Computed values

r2SCAN+rVV10 predicts that a rocksalt (RS) Al₀.₇₅Sc₀.₂₅N supercell with substitutional doping of 2.08 Ca per 100 cations and 2.08 O per 100 anions (fully relaxed, single Al₃₅Sc₁₂CaN₄₇O SQS) (remark: this method missed its lab check) has a total energy difference with respect to the wurtzite phase of 164.6 meV per formula unit.
DFT-PBEsol predicts that the band of the Si-O stretch of O bonded to Si and Zr (mixed with the Zr-O stretch of O bonded to Si and Zr; one mode per cell) at the reacting site after the step O-SiMe3* + ZrCl4 → O-ZrCl3* + SiMe3Cl (earlier: SiMe3(NMe2) binds at O-H and loses NMe2 as HNMe2) on α-cristobalite SiO₂(101) surface with 4.9 single silanol groups per nm² (1.6 nm² surface cell) (remark: the product may have lower forms) has a mean bond distance of the stretching bonds of 1.633 Å.
LAK on r2SCAN geometries gives an O atom (bonded to 3 In and 1 Zn at 1.94 to 2.42 Å) in a-InZnO (In:Zn = 1:1) (pristine structure from quench run 5) (remark: such values missed their lab check; a learned potential made the glass) an oxygen-17 quadrupolar coupling C_Q of 3.98 MHz.
PBEsol on HSE06 geometries gives the Si_Hf–Zr_Hf complex in polar orthorhombic HfO₂ (space group No. 29) (charge -1, spin 1/2, about C1 symmetry, nucleus: Zr with 7 O at 2.06 to 2.26 Å, part of the defect, 3.26 Å from the atom with the most spin) (remark: the electron may be partly the host's own; the isotropic part lacks core polarization) a ⁹¹Zr dipolar hyperfine term T (A∥ = a_iso + 2T) of 0.23 MHz.
hybrid DFT (HSE06) predicts that interstitial O near the interface of SiO2 on the polar faces of 4H-SiC (0.6 Å into the amorphous SiO2 from interface 2, the C face, (000-1), of 4H-SiC against SiO2, bonded to 1 C + 2 Si at charge +2, bonded to 2 Si at charge -2) (remark: one site in one model; this method missed its lab check) has an isotropic C1̄3 hyperfine coupling of the atom with the most spin at charge state +1 of -0.5 MHz.
hybrid DFT (HSE06) gives a Wᵢ center in zinc blende GaAs (space group No. 216) (net magnetization 1 μB (q = +1), 0 μB (q = 0)) a mass-weighted lattice relaxation ΔQ between the +1 and 0 charge states of 2.99 amu^½ Å and a maximum displacement of any atom between the q = +1 and q = 0 geometries of 0.16 Å.
DFT (r2SCAN) gives SnO₂ (space group No. 136) (rutile-type lattice, shear plane (010), shear direction [001], with relaxation of all other stresses) a strain perpendicular to the slip plane at a shear strain of 1.4% of 0.0 %, a strain perpendicular to the slip plane at a shear strain of 3.5% of 0.1 %, a strain perpendicular to the slip plane at a shear strain of 7% of 0.4 %, a strain perpendicular to the slip plane at a shear strain of 10.5% of 0.7 %, a strain perpendicular to the slip plane at a shear strain of 14% of 1.0 % and a strain perpendicular to the slip plane at a shear strain of 17.5% of 1.2 %.
binary-encounter-Bethe (BEB) theory on Hartree-Fock orbitals with an ωB97M-V threshold gives gaseous GaCl(NMe2) (name: chloro(dimethylamido)gallium) (remark: this method missed its lab check) a maximum total electron-impact ionization cross section of 13.8 Å².
HSE06+D3(BJ) gives a Se vacancy with one F atom added, near the a-Al₂O₃/ML-WSe₂ interface (1.6 Å from interface 1 in monolayer WSe₂) (remark: one site in one model) a net spin moment, q = +1 of 0.00 Bohr magnetons, a shortest bond length of the F atom, to W, charge state +1 of 2.227 Å and an IAO charge on the fluorine atom (q = +1) of -0.49 e.
hybrid DFT (HSE06) gives an Y_Si center in zinc blende SiGe (an ordered alloy, charge 0, spin 1/2, about Cs symmetry, nucleus: Si with 4 Ge at 2.39 to 2.40 Å, 5.5 Å from the atom with the most spin, mean of 3 alike) (remark: sensitive to the k-mesh) a spin-up minus spin-down electron count in the atom's Voronoi cell of 0.030 electrons, a l = 0 projected spin population in the atom's PAW sphere of 0.003 electrons and a p-projected spin magnetization within the atom's PAW sphere of 0.012 electrons.
DFT-PBEsol predicts that the band of the rock of CH3 bonded to two Mo and Pt (2 modes per cell) at the reacting site after the step Pt(MeCp)Me3 → Pt(MeCp)Me2* + Me* on bare Mo(110) (1.1 nm² cell) (remark: not checked against measurements; other bonds also changed, which the equation doesn't show; the product may have lower forms) has a per-cell infrared absorption intensity for light polarized normal to the surface of 0.2 km/mol.
DFT-PBEsol gives perovskite-phase BaZrO₃ with Nb occupying 1 of the Zr sites and N occupying 1 of the O sites in 8 formula units (most stable configuration found, fully relaxed, P4 symmetry, pseudocubic a ≤ b ≤ c) (remark: not checked against measurements) a cell length a of 4.157 Å, a b of 4.157 Å, a c of 4.197 Å, a V per formula unit of 72.50 Å3 and a mean octahedron–anion–octahedron bond angle of 173.2 °.
DFT (r2SCAN) gives an O atom (bonded to 2 Ga and 1 Zn; 2.88 Å from the defect) at interstitial H (charge -1; as H on metal; nearest metals Ga at 1.6 Å, Ga at 2.7 Å, Zn at 2.8 Å, Zn at 3.0 Å and Ga at 3.0 Å) in a-GaZnO (Ga:Zn = 2:1) (remark: not checked against measurements; a learned potential made the glass; usually not the lowest form at this charge; includes a lasting rearrangement of the glass; without the cell's charged background, about 0.2 eV higher per unit of positive charge; with the core hole its sign may differ) an initial-state O 1s core-level binding energy shift relative to the O average in the defect-free film of -0.30 eV and an O 1s binding energy shift in the initial-state approximation, relative to the same atom without the defect of 0.11 eV.
TASK gives a near-interfacial O_i defect in a heterostructure of a-Al₂O₃ on bixbyite In₂O₃(001) (2.7 Å inside amorphous Al₂O₃ from interface 2, 1×Al + 1×In + 1×O bonding in charge state +2, 2×Al + 2×In in charge state -2) (remark: one site in one model; includes a wider rearrangement of the stack; the defect moves or rebonds away from this site; not converged with the cell's size; its depth differs with its charge; the same calculation in HSE06 missed its lab check) an ε(0/-2) relative to the valence band maximum of bixbyite In₂O₃ of 2.00 eV.
RPBE on rescaled r2SCAN geometries predicts that decohesion between adjacent (100) planes in IrSi (space group No. 62) (MnP-type, b < a < c, cleaved between atomic layers 0.76 Å apart, both faces Si-terminated) (remark: not checked against measurements) has a Griffith work of fracture after relaxation in a 1×1 in-plane cell (both fracture surfaces together) of 4.62 J/m^2, a sum of the unrelaxed surface energies of the two cleavage faces (γ1 + γ2) of 4.78 J/m^2 and a σ_max of the rigid traction–separation curve (estimated at the r²SCAN peak position) of 38.9 GPa.
HSE06 (relaxed in HSE06) gives H at an interstitial site in amorphous Ga-Sn oxide (Ga:Sn = 1:1 at. ratio) (remark: a learned potential made the glass; not checked against measurements; some of its traps are shallow in r2SCAN, and may ionise in a larger cell) a standard deviation among sites of the energy of the hydroxyl form with two neighbouring trapped electrons minus that of the hydride form in the -1 charge state of 0.44 eV.
PBEsol + harmonic transition-state theory on rescaled r2SCAN geometries and vibrations gives P migration by the interstitial mechanism in Ti (space group P63/mmc) (in the fastest direction, within the (001) plane, under 1 bar of P2, as if the solution stayed dilute and no compound formed) (remark: not checked against measurements; reaching this path from the most stable site may cost more; beyond the dilute limit, so only a formal value) a base-10 logarithm of the permeability in atoms per meter per second at 100 °C of 39.9, a base-10 logarithm of the permeability in atoms per meter per second at 400 °C of 30.2 and a base-10 logarithm of the permeability in atoms per meter per second at 800 °C of 25.8.
PBE0-D3(BJ)//ωB97X-D3(BJ) predicts that the gas-phase dissociative ionization e⁻ + Nb(tBu)F4 → NbF4 + tBu⁺ + 2 e⁻ (remark: not checked against measurements) has a thermodynamic threshold energy at 0 K of 8.63 eV.
DD-RSH-CAM gives Ag on Al's site in In3AlAs4 (space group P-43m) (an ordered alloy) a nearest-neighbour Ag–As distance, charge state 0 of 2.54 Å, a Δr(Ag) from the lattice site, q = 0 of 0.07 Å, a nearest-neighbour Ag–As distance, charge state -1 of 2.56 Å, a Δr(Ag) from the lattice site, q = -1 of 0.01 Å, a nearest-neighbour Ag–As distance, charge state -2 of 2.56 Å and a Δr(Ag) from the lattice site, q = -2 of 0.01 Å.
r2SCAN+rVV10 gives antipolar orthorhombic (Pbca) Hf₀.₅Zr₀.₅O₂ doped with 3.12 cat.% Ba, charge-compensated by oxygen vacancies on 1.56% of the O sites (film constrained in plane to the (111) net of the polar phase, biaxially strained by -2%, own lowest-energy orientation, alloy modeled by one Zr₁₆Hf₁₅BaO₆₃ SQS) a cell volume per cation of 32.99 Å3 and a half the trace of the in-plane stress tensor (tensile positive) of -6.6 GPa.
ωB97X-D3(BJ) predicts that the transition state of the gas-phase oxidative addition Rh(hfac)(CO)2 + CH3OH → RhH(CH3O)(hfac)(CO)2 (singlet path; hfac: hexafluoroacetylacetonate) has an imaginary frequency magnitude of 1222 cm^-1 and a sum of Hirshfeld charges on the atoms of the first reactant of 0.14 e.
HSE06 at r2SCAN's lattice predicts that the Hᵢ–Hᵢ complex in rhombohedral AlLaO₃ (charge 0, Ci symmetry, local vibrational mode: the highest of 5, mainly a stretch of H-H) has a wave number within the harmonic approximation of 4027 cm^-1.
DFT (r2SCAN) predicts that an O atom (bonded to 4 In and 1 Zn; to 3 In and 1 Zn without the defect; 2.88 Å from the defect) at an O vacancy (charge +2; the missing O was bonded to 2 In and 1 Zn; nearest metals Zn at 2.2 Å, In at 2.3 Å, In at 2.4 Å, Zn at 2.7 Å and In at 3.0 Å) in amorphous In-Ga-Zn oxide (In:Ga:Zn = 3:1:2) (remark: not checked against measurements; a learned potential made the glass; includes a lasting rearrangement of the glass; without the cell's charged background, about 0.2 eV higher per unit of positive charge; with the core hole its sign may differ) has an initial-state O 1s core-level binding energy shift relative to the O average in the defect-free film of -0.01 eV and an O 1s binding energy shift in the initial-state approximation, relative to the same atom without the defect of 0.28 eV.
CCSD(T)//ωB97X-D3(BJ) predicts that the gas-phase dissociative ionization e⁻ + Co(CO)(NO)(CNMe) → Co(CO)(CNMe) + NO⁺ + 2 e⁻ (CNMe: methyl isocyanide) (remark: not checked against measurements; some of this molecule's thresholds have a large triples correction) has a thermodynamic threshold energy at 0 K of 10.90 eV.